{"formula": "zinc- and zirconium-codoped wurtzite AlN, with 8.33% and 8.33% of cation sites occupied, respectively", "case": "(0001)-oriented film at -1% biaxial strain, single Al₄₀Zn₄Zr₄N₄₈ special quasirandom structure", "xc": "r2SCAN+rVV10", "(Z*_11 + Z*_22)/2 of N, mean, with axis 3 along c [e]": -2.62, "Z*_33(N), mean, with axis 3 along c [e]": -2.80}